Calculated properties

Mo2N(001) slab (β phase, Mo/N termination) with (CH3)3CN adsorbed; rev-vdW-DF2; shortest N-Mo distance (adsorbate N, surface Mo) 2.25 angstrom; adsorbate C–C bond length 1.53 angstrom; C–N bond distance in the adsorbate 1.51 angstrom
N2 on CN/Mo(110) at a precoverage of 5.3 CN/nm², A = 1.12 nm²; rev-vdW-DF2; shortest N-Mo distance (adsorbate N, surface Mo) 2.04 angstrom; adsorbate N–N bond length 1.28 angstrom